Calculated properties

With GFN1-xTB (tight binding), we obtain for Ge₄SiC (P3m1) an electronic DOS in a window of about ±0.2 eV centered on the Fermi energy of 0.124 states/eV per atom.

Calculations on Ti₂FeIr (P4/mmm) with rSCAN yield an electronic DOS in a window of about ±0.2 eV centered on the Fermi energy of 0.459 states/eV per atom, a mean Fermi speed of 4.120 10⁵ m/s, a spin polarisation in the vicinity of the Fermi level of 30.48 % and a maximum site-projected spin moment of 1.960 μ_B.

Calculations on Hf₈V (I4/mmm) (fixed Nb₈V cell) with PBEsol yield an electronic DOS in a window of about ±0.2 eV centered on the Fermi energy of 1.363 states/eV per atom.

With PBEsol, we obtain for Pt₂CuGa (P4/mmm) an electronic DOS in a window of about ±0.2 eV centered on the Fermi energy of 0.196 states/eV per atom.

Calculations on MgNi₄Sb₂ (R-3m) with HSE06 (remark: doubtful: it relaxed to a cell whose proportions differ from the given one's by over 8%) yield an electronic DOS in a window of about ±0.2 eV centered on the Fermi energy of 0.459 states/eV per atom.

With PBEsol, we obtain for MnCo₂Pb (Fm-3m) (ε_[001] = +1.5%, uniaxial) an electronic DOS in a window of about ±0.2 eV centered on the Fermi energy of 0.408 states/eV per atom, a mean Fermi speed of 4.892 10⁵ m/s, a maximum site-projected spin moment of 3.191 μ_B, an E_strain of 0.974 meV atom⁻¹ and an applied uniaxial stress (σ > 0 for tension) of 1.500 GPa.

With r2SCAN+rVV10, we obtain for CrMo₂C₂ (R-3m) (fixed VMo₂C₂ cell) an electronic DOS in a window of about ±0.2 eV centered on the Fermi energy of 0.541 states/eV per atom, a spin polarisation in the vicinity of the Fermi level of -0.11 % and a maximum site-projected spin moment of 2.045 μ_B.

Calculations on Pd2PtC2 (C2) (-1.5% biaxial strain in the (010) plane) with optB88-vdW yield an electronic DOS in a window of about ±0.2 eV centered on the Fermi energy of 0.438 states/eV per atom.

With BEEF-vdW, we obtain for Ta₅Nb (P-3m1) (remark: doubtful) an electronic DOS in a window of about ±0.2 eV centered on the Fermi energy of 1.317 states/eV per atom.

Calculations on LaCoSb₂ (P4/nmm) with mBEEF yield an electronic DOS in a window of about ±0.2 eV centered on the Fermi energy of 0.511 states/eV per atom, a spin polarisation in the vicinity of the Fermi level of -28.89 % and a maximum site-projected spin moment of 1.333 μ_B.

With PBEsol, we obtain for Zr₃Se (Cmcm) (fixed Ti₃Se cell) an electronic DOS in a window of about ±0.2 eV centered on the Fermi energy of 0.556 states/eV per atom, a G_Hill of 92.49 GPa, an isotropic Young's modulus in the Voigt–Reuss–Hill (VRH) scheme of 248.9 GPa, a Poisson's ratio (Voigt–Reuss–Hill average) of 0.346, a polycrystalline longitudinal elastic wave velocity v_l of 6.508 km s⁻¹ and a transverse sound velocity v_t of the polycrystalline aggregate of 3.160 km s⁻¹.

Calculations on Ru2Nb2C3 (C2/m) (+2% biaxial strain in the (010) plane) with r2SCAN yield an electronic DOS in a window of about ±0.2 eV centered on the Fermi energy of 0.382 states/eV per atom, an E_strain of 10.57 meV atom⁻¹ and an average of the two in-plane principal stresses (tension taken as positive) of 6.955 GPa.